With PBEsol on r2SCAN geometries, we obtain for the midpoint of the γ-line for 1/6[11-2] slip on (111) in a disordered fcc Cu$_{0.75}$Pd$_{0.25}$ solid solution (no solute enrichment or depletion) (remark: not checked against measurements) a generalized stacking fault energy of 180 mJ/m².
With r²SCAN, we obtain for the midpoint of the slip by 1/6[11-2] on (111) in a random fcc Al0.833Ag0.167 alloy (without segregation) (remark: not checked against measurements) a generalized stacking fault energy of 193 mJ/m².
Calculations on the midpoint of the γ-line for 1/6[11-2] slip on (111) in a disordered fcc Ag$_{0.5}$Pd$_{0.5}$ solid solution (no solute enrichment or depletion) with RPBE on r2SCAN geometries (remark: not checked against measurements) yield a generalized stacking fault energy of 136 mJ/m².
Calculations on the halfway point of 1/6[11-2] slip on the (111) plane of Al (Fm-3m) (short supercell) with r²SCAN (remark: not checked against measurements) yield a generalized stacking fault energy of 209 mJ/m².
With PBEsol on r2SCAN geometries, we obtain for the midpoint of the γ-line for 1/6[11-2] slip on (111) in a disordered fcc Cu$_{0.917}$Zn$_{0.083}$ solid solution (no solute enrichment or depletion) (remark: not checked against measurements) a generalized stacking fault energy of 175 mJ/m².
Calculations on random bcc Mo$_{0.75}$Ti$_{0.25}$ at a shear displacement of b/2 on the (110) plane (b = 1/2[1-11]) (no solute enrichment or depletion) with RPBE on r2SCAN geometries (remark: not checked against measurements) yield a generalized stacking fault energy of 1187 mJ/m².
With RPBE on r2SCAN geometries, we obtain for the midpoint of the slip by 1/6[11-2] on (111) in a random fcc Ir0.75Rh0.25 alloy (without segregation) (remark: not checked against measurements) a generalized stacking fault energy of 584 mJ/m².
With PBEsol on r2SCAN geometries, we obtain for the midpoint of the slip by 1/3[1-100] on (0001) in a random hcp Ru0.667Mo0.333 alloy (without segregation) (remark: not checked against measurements) a generalized stacking fault energy of 635 mJ/m².